Computed values

* AgAu2Al in P63/mmc: PET-OMat-S (machine-learned potential) mean atomic volume 18.4 A^3/atom